Computed values

We ran DFT (LDA) on a W substitutional on Nb in tetragonal NbRh$_2$Ru$_4$Ta (P4/mmm) (substitution level 1/4) (remark: doubtful: it includes the strain energy of another functional's geometry) and found that its ΔE$_{sub}$ is 0.5 eV.